According to r²SCAN, LiMgAs [F-43m] has a V/N of 20 Å3/atom.